| Formula | Space group | System | Theory | Remark | Result |
|---|---|---|---|---|---|
| ordered Hg₀.₂₅Zn₀.₇₅Se | P3m1 | - | optB88-vdW | doubtful: the gap is so narrow that the bands may be inverted | hole mass (harmonic mean over directions) 0.150 m_e |
| Ta₃MoS₇Se | R3m | neutral nitrogen interstitial, 36-atom supercell, elemental reference states | rVV10 | - | formation energy 1.46 eV |